Compound  Space group  Theory  Mean distance from Sn to its 4 nearest neighbours [Å]
orthorhombic Ge<sub>2</sub>Sn<sub>5</sub>Si  #35  DFT-r2SCAN  2.748
orthorhombic Sn<sub>2</sub>SiC<sub>3</sub>  #44  DFT-r2SCAN  2.173